Simulation summary

Crystal	Symmetry	expt.	Functional	Result
GdMgPt	P-62m	-	r2SCAN	formation energy from the elements -0.97 eV atom⁻¹
BaLu2Se4	#10	BaLu2Se4 (CaFe2O4 type, Pnma): density = 6.97 g/cm³ (X-ray)	HSEsol	calculated Eg^dir 1.77 eV; ρ_calc 6.28 g/cm3
RbCuSb2Te4	#63	-	r2SCAN+rVV10	atomic volume 32.2 Å^3/atom
AgMgAlF6	#51	-	r2SCAN	formation energy from the elements -3.24 eV atom⁻¹
CaBi3O4Cl3	I4mm	-	r2SCAN+rVV10	ρ_calc 6.94 g/cm3; formation energy with respect to competing phases 20 meV per atom; cohesive energy of the solid 4.13 eV atom⁻¹
NaLi3Cl4	#121	-	HSE06	calculated energy gap 6.89 eV
ZrReTc	Imma	-	r2SCAN	atomic volume 17.2 Å^3/atom
Ba2CrO3	#71	-	r2SCAN	calculated Eg^dir 0.85 eV